DFT results

## (101) Y3Ge2 surface (P4/mbm), slab thickness = 7.3 Å
r2SCAN+SOC results
work function Φ: 3.14 eV

## LaZr2Ir2 (I4/mmm), (100) surface, 4.5 Å film
r2SCAN+SOC results
work function Φ: 3.28 eV

## (100) HfMoN2 surface (Pnma), slab thickness = 5.4 Å
HSE06 results
work function Φ: 4.65 eV

## (0001) MgNi2Cu3 surface (R-3m), slab thickness = 6.3 Å
HSEsol results
work function Φ: 4.26 eV